Mo11Hf3Y68La2O144 (space group P1) by r2SCAN, from the elastic constants -> vL (polycrystal) 6.68 km s⁻¹, polycrystalline transverse sound velocity 3.54 km s⁻¹, Debye characteristic temperature from elastic data 492 K
GaRbH3 (space group P-62m) by r²SCAN -> bulk elastic modulus 12 GPa
Li5RhPd4In6 (space group F-43m) by r2SCAN+rVV10 -> bulk elastic modulus 89 GPa
BaCaMgP2 (space group Cmc21) by LAK -> enthalpy of formation -1.2 eV per atom
Ga12PdGd4 (211) surface (space group Im-3m) by r²SCAN -> surface formation energy 1.2 J m⁻²
NiSbAsO4 (space group Pbam) by r2SCAN+U -> volume 14 A^3/atom
Tc2Mo4K3Sb3Se3 (space group Amm2) by HSE06 -> calculated E_gap 0.6 eV
Zn3Mg9As4Te6 (space group P3m1) by r2SCAN+rVV10 -> G 29 GPa, Young's modulus of elasticity 75 GPa